r2SCAN+rVV10 run on α-cristobalite SiO₂(101) with a single-silanol density of 4.9 nm⁻², band of the rock of CH2 bonded to C and Zn (mixed with the rock of CH3 bonded to C; one mode per cell) at the reacting site after the step Hf-O-H* + ZnEt2 → Hf-O-ZnEt* + C2H6 (earlier: HfCl4 binds at O-H and loses Cl as HCl, then H2O replaces the grafted group's Cl with OH, releasing HCl (three times)), 1.6 nm² cell (remark: the product may have lower forms) finished: participation of the named motion in the band = 68 %